Computed values

We ran HSE06 with spin–orbit coupling on electrons in SrTa2O3(PO4)2 in R-3m and found that its maximum PF/τ at room temperature is 9.3 ×10¹⁰ W/(m K² s), its maximum PF/τ at 600 K is 31 ×10¹⁰ W/(m K² s) and its maximum PF/τ at 900 K is 52 ×10¹⁰ W/(m K² s).